SiH4 adsorbed on bare NiSi(010), in the setting Pnma, whose b is the shortest axis, coverage 0.89 per nm², intact / r²SCAN+rVV10 (remark: the thin slab distorts; the surface is metastable, as it has a lower form; at best metastable, as a reacted form is lower in r2SCAN+rVV10) / deformation energy of the surface: 0.39 eV / adsorbate distortion energy: 1.25 eV / adsorbate-slab interaction energy, excluding deformation energies: -2.59 eV / nonlocal correlation contribution to the adsorption energy (dispersion): -0.23 eV / ΔE_ZPE on adsorption: 0.04 eV / highest adsorbate harmonic frequency: 2211 cm^-1
vacancy-compensated Ca-doped wurtzite Al0.75Sc0.25N (Ca on 6.25% of cation sites, vacancies on 2.08% of N sites), σ = 0, Al33Sc12Ca3N47 SQS (one configuration), lowest path found for P reversal of 48 f.u., no constraint on the path / PBEsol (remark: not checked against measurements) / barrier height for polarization switching: 62.1 meV per formula unit
gaseous CH2FO⁻, singlet, anion of: fluoromethoxy radical / ωB97X-D3(BJ) / d(C–F): 1.613 Å / C–H bond length: 1.118 Å / d(C–O): 1.261 Å
bare W(110) versus amorphous Si3N4 with 4.3 NH2 and 4.3 NH per nm², initial uptake of HfCl4 after the inhibitor pyrrole (100 Pa; a full layer wherever it stays), precursor partial pressure 10 Pa / transition-state theory on optB88-vdW//r²SCAN+rVV10 (no better than guessing on published processes) (remark: r2SCAN+rVV10 missed its lab check on sticking probabilities; first steps on ideal surfaces, not a film's selectivity; one patch of a glass that a learned potential made; the slab has a lower form; this approach missed its lab check on selectivity; uptake on Si3N4 is rough; uptake on W(110) may be too low) / log10 of the uptake rate ratio of W(110) to Si3N4 at 150 °C: -14.1 / log10 of the uptake rate ratio of W(110) to Si3N4 at 250 °C: -12.5 / log10 of the uptake rate ratio of W(110) to Si3N4 at 350 °C: -11.3
bare (0001) surface of β-Si3N4, etch step *NH + HCl(g) → Cl (on 1 Si) + *NH-H (HCl splitting its H-Cl bond; once the site has reacted with 1 HCl), lateral cell size: 1.50 nm² / r²SCAN+rVV10 (remark: not checked against measurements; the surface is metastable, as it has a lower form) / energy change on adsorption of the intact reactant (negative if bound): -0.78 eV / energy of reaction (infinitely separated reactants to product): -2.09 eV
wet-etch step in which aqueous HF2⁻ breaks the Si-H bond of SiGe (modeled as the cluster Si(GeH3)2(SiH3)-H), microsolvated by 3 extra waters, 1 mol/L etchant, associative route / ωB97M-V/C-PCM//B3LYP-D4 (remark: this method missed its lab check) / largest free energy barrier at 25 °C measured from the reactants or any preceding minimum: 89.9 kJ/mol / base-10 logarithm of the per-bond Eyring rate in s⁻¹ at 25 °C and an etchant concentration of 1 mol L⁻¹: -3.0
bimolecular gas-phase insertion step SiCl2 + Al(CH3)2Cl → Al(SiCl2CH3)(CH3)Cl / CCSD(T)//ωB97X-D3(BJ) / heat of reaction ΔH at 298 K: -148.8 kJ/mol
decomposition of surface-bound SiH3OC(CH3)(CHC(CH3)(O)) to adsorbed acetylacetonate and adsorbed SiH3 on molybdenum (111), acac: acetylacetonate / harmonic transition-state theory on optB88-vdW//rev-vdW-DF2 (remark: the same calculation in rev-vdW-DF2 missed its lab check on barriers; a lower, chelated state may have been missed; it probably has a faster way to split; only an estimate, as no saddle converged) / log10 of the forward rate constant in s⁻¹ at 200 °C: 11.9 / log10 of the forward rate constant in s⁻¹ at 300 °C: 12.1 / log10 of the forward rate constant in s⁻¹ at 400 °C: 12.1
reaction Ni(Cp)* + O* → Ni* + cyclo[CH(O)CHCHCHCH]* on Ni(111) / harmonic transition-state theory on r²SCAN+rVV10//rev-vdW-DF2 (remark: the same calculation in rev-vdW-DF2 missed its lab check on barriers; the path may rise further; only an estimate, as no saddle converged) / common logarithm of the rate constant of the forward reaction in s⁻¹ per site, at 200 °C and unit coverages: -3.3 / common logarithm of the rate constant of the forward reaction in s⁻¹ per site, at 300 °C and unit coverages: -0.8 / common logarithm of the rate constant of the forward reaction in s⁻¹ per site, at 400 °C and unit coverages: 1.0 / log10(k_rev/s⁻¹) at 300 °C, per site at unit coverages: 11.0
amorphous In-Ga-Zn oxide (In:Ga:Zn = 5:1:6), O atom (bonded to 1 In and 2 Ga; 3.41 Å from the defect) at an O vacancy holding one H (charge -1; as H on metal; the missing O was bonded to 2 In and 2 Zn; nearest metals Zn at 2.0 Å, Zn at 2.1 Å, In at 2.1 Å, In at 2.3 Å and In at 3.7 Å) / r2SCAN (remark: not checked against measurements; a learned potential made the glass; metals trap two of the electrons, and in HSE06 such forms are almost never as stable as charge +1; includes a lasting rearrangement of the glass; without the cell's charged background, about 0.2 eV higher per unit of positive charge; with the core hole its sign may differ) / O 1s binding energy shift without final-state effects, relative to the O average in the defect-free film: -0.06 eV / initial-state oxygen 1s core-electron binding energy minus that of the same atom without the defect: -0.07 eV
(2×1) Ge(100) with one hydrogen atom chemisorbed on each atom of the surface dimers, etch step (*Ge)2(*GeH)GeH + HF(g) + HF(g) → (*Ge)2(*GeH)GeF + HF(g) + H2(g) (HF replacing H, with a second HF as the proton's relay), lateral cell size: 1.28 nm² / HSE06-D3(BJ)//r²SCAN+rVV10 with a ωB97M-V cluster correction (remark: not checked against measurements) / total adsorption energy of the two co-adsorbed reactants (negative for exothermic adsorption): -0.46 eV / E_rxn (non-interacting products minus non-interacting reactants): -0.28 eV / energy change on forming the adsorbed products from the separated reactants: -0.85 eV / desorption energy E_des of both gas-phase products: 0.57 eV
isolated Br⁰–Br⁰ atom pair, different orbitals for different spins, lowest state found / scalar-relativistic r²SCAN (remark: spin-contaminated, so the true ground state's may differ) / net number of unpaired spins at a separation of 0.4 Å: 0.00
gas-phase EI fragmentation RuO2(OH) + e⁻ → [RuO(OH)]⁺ + O + 2e⁻ / ωB97M-V//ωB97X-D3(BJ) (remark: not checked against measurements; unsure, as CCSD(T) disagrees) / thermochemical threshold at 0 K: 12.75 eV
Cu (Fm-3m), (001)[100] shear loading, all other σij = 0 / PBEsol / true (Cauchy) shear stress when sheared by 1.4%: 1.29 GPa / true (Cauchy) shear stress when sheared by 3.5%: 3.15 GPa / true (Cauchy) shear stress when sheared by 7%: 5.70 GPa / true (Cauchy) shear stress when sheared by 8.8%: 6.55 GPa / true (Cauchy) shear stress when sheared by 10.5%: 7.07 GPa / true (Cauchy) shear stress when sheared by 11.2%: 7.12 GPa
gaseous GeCl(NH2)2, name: diamidochlorogermanium / ωB97M-V//ωB97X-D3(BJ) / proportion of Ge 4p character in the extra electron's orbital in the optimised anion structure: 36 % / proportion of Ge 4s character in the extra electron's orbital in the optimised anion structure: 27 % / proportion of Cl 3p character in the extra electron's orbital in the optimised anion structure: 15 % / proportion of N 2p character in the extra electron's orbital in the optimised anion structure: 13 % / proportion of H 1s character in the extra electron's orbital in the optimised anion structure: 5 % / root-mean-square radius of the excess electron's orbital at the optimized anion geometry: 1.9 Å
amorphous SiO2 with 4.1 OH per nm², reaction O-H* + HfCl4 → O-HfCl3* + HCl at a full inhibitor layer of butyl(dimethylamino)dimethylsilane (bound by SiMe2(nBu)(NMe2) + H* → SiC6H15* + C2H7N; 2.1 per nm²), 1.45 nm² cell / r²SCAN+rVV10 (remark: not checked against measurements; an unconfirmed saddle; one patch of a glass that a learned potential made; the slab has a lower form) / ETS − E(separated reactants): 0.06 eV / activation energy Ea referenced to the adsorbed state: 0.86 eV / ETS(inhibited) − ETS(uninhibited), each at its best site: 0.79 eV
FeB-type HfSi, r²SCAN geometry, b < c < a setting / r²SCAN + SOC + Boltzmann transport with a constant mean free path (remark: not checked against measurements) / transverse orbital magnetoresistance Δρ/ρ at Bλ = 100 T nm (averaged over three axes): 4.1 % / transverse orbital magnetoresistance Δρ/ρ at Bλ = 1000 T nm (averaged over three axes): 140 % / orbital Δρ/ρ (B ∥ I, three-axis average, Bℓ = 100 T nm): 1.3 % / orbital Δρ/ρ (B ∥ I, three-axis average, Bℓ = 1000 T nm): 29 %
ZrBeSi (P63/mmc), at the r2SCAN equilibrium geometry / r²SCAN + Boltzmann transport with a constant mean free path (remark: this method missed its lab check; the bands' parts of the mean Hall coefficient nearly cancel, so unequal scattering could change even its sign) / ordinary RH (B ∥ a, B → 0, 295 K): -3.10 ×10⁻¹⁰ m³/C / low-field ordinary Hall coefficient RH at 295 K for B ∥ c: -21.0 ×10⁻¹⁰ m³/C / directionally averaged low-field Hall coefficient R0 at T = 295 K: -9.05 ×10⁻¹⁰ m³/C
InGaZnO4 (P2/m), point defect Ag_Ga, Ga and Zn ordered in rows, charge 0, atom: O with 1 Ag at 1.99 Å and 3 In at 2.23 to 2.26 Å, 2.0 Å from the defect / HSE06 ΔSCF on r²SCAN geometries (remark: such values missed their lab check) / O 1s core-level shift relative to the same site in the perfect crystal: 0.30 eV / ΔEB(O 1s) relative to the perfect-crystal O site average: 0.20 eV
gas-phase reaction InCl(NH2)2 → In(NH2)2 + Cl / a collision-limit estimate on PBE0-D3(BJ) (remark: not checked against measurements) / upper bound on log10(k∞/s⁻¹) at 200 °C: -26.2 / upper bound on log10(k∞/s⁻¹) at 300 °C: -18.7 / upper bound on log10(k∞/s⁻¹) at 400 °C: -13.5
hydroxylated monoclinic HfO2 (-111) facet with 2.3 terminal OH and 2.3 μ-OH groups per nm², B atom (bonded to 3 F, and to O of the surface) of intact adsorbed BF3, adsorbed at a surface density of 0.76 × 10¹⁴ per cm² / PBEsol ΔSCF on r²SCAN+rVV10 geometries (remark: its lab check passed, but had no case like this) / BE(B 1s) relative to E_vac of the surface prior to adsorption (single-line experimental calibration): 199.40 eV
two-atom system of uncharged Ar and La in free space, lowest electronic state found, relative to the separated-atom limit / scalar-relativistic ωB97M-V (remark: not checked against measurements) / interaction potential at an internuclear distance of 0.6 Å: 989.1 eV / interaction potential at an internuclear distance of 0.7 Å: 598.4 eV / interaction potential at an internuclear distance of 0.8 Å: 386.8 eV / interaction potential at an internuclear distance of 0.9 Å: 261.1 eV / interaction potential at an internuclear distance of 1 Å: 180.2 eV / interaction potential at an internuclear distance of 1.1 Å: 124.1 eV
glassy SiO_x at x = 1.5 (Si44O66 structural model), one H2 molecule, lowest-energy solute site in one amorphous cell, centred 2.84 Å from the nearest atom of the solute-free host, minimum solute–host separation r(H–O) = 2.54 Å / PBE0-D3(BJ) on r²SCAN+rVV10 geometries (remark: not checked against measurements; the glass is a bond-switching model) / energy of solution from the gas phase (negative if energetically favourable): -0.15 eV
alpha-quartz GeO2 (P3121), Cl on O's site / HSE06 (remark: a further charge may be stable; this method missed its lab check) / most positive stable charge: 1 e / lower end of the stable charge-state range: -1 e